With r2SCAN+rVV10, we obtain for a top Zr atom (originally bonded to 6 O) carrying 2 hfac (the surface has 2 H on its O atoms) on m-ZrO2(-111), clean surface (1.33 nm² surface cell) (remark: a state may be metastable) a Bader charge of the Zr atom of 2.71 e, a total Bader charge of the ligands of -1.62 e, an outward displacement of the Zr atom of 0.01 Å, a length of the Zr atom's shortest bond to the surface of 2.06 Å and a number of the Zr atom's remaining bonds to the surface of 5.
Calculations on a top Zr atom (originally bonded to 6 F) carrying 4 I (the surface has 4 F fewer) on (100)-oriented β-ZrF4 surface (1.54 nm² surface cell) with r2SCAN+rVV10 yield a Bader charge of the Zr atom of 2.21 e, a total Bader charge of the ligands of -1.87 e, an outward displacement of the Zr atom of 1.90 Å, a length of the Zr atom's shortest bond to the surface of 2.18 Å and a number of the Zr atom's remaining bonds to the surface of 2.
With r2SCAN+rVV10, we obtain for a top Zr atom (originally bonded to 6 F) carrying 1 TMEDA (TMEDA = tetramethylethylenediamine) on (-111)-oriented β-ZrF4 surface (1.80 nm² surface cell) a Bader charge of the Zr atom of 2.82 e, a total Bader charge of the ligands of 0.29 e, an outward displacement of the Zr atom of 0.27 Å, a length of the Zr atom's shortest bond to the surface of 2.09 Å and a number of the Zr atom's remaining bonds to the surface of 5.